Computed values

GGA-PBEsol gives CdSnF6 [P312] a theoretical band gap of 3.83 eV.
r²SCAN+D3(BJ) predicts that PtTiTe3S [P3m1] (with the lattice vectors of PtPdTe3S) has a frequency of the lowest Γ-point optical mode (negative values denote imaginary frequencies) of 37.80 1/cm.
GGA-PBEsol predicts that TeO3 [R-3c] (at 2 GPa) has a frequency of the lowest Γ-point optical mode (negative values denote imaginary frequencies) of 199.0 1/cm, a lattice thermal conductivity (κxx + κyy + κzz)/3 at room temperature of 52.71 W/(m·K), a κph(300 K) perpendicular to the c axis of 44.88 W/(m·K), a κL along the c axis at room temperature of 68.36 W/(m·K) and an isotropic average of the lattice thermal conductivity tensor at room temperature in the absence of isotopic disorder of 54.59 W/(m·K).
GGA-PBEsol predicts that Y3LiAl2 [P4/mmm] (with the lattice vectors of Sc3LiAl2) has a frequency of the lowest Γ-point optical mode (negative values denote imaginary frequencies) of 99.23 1/cm.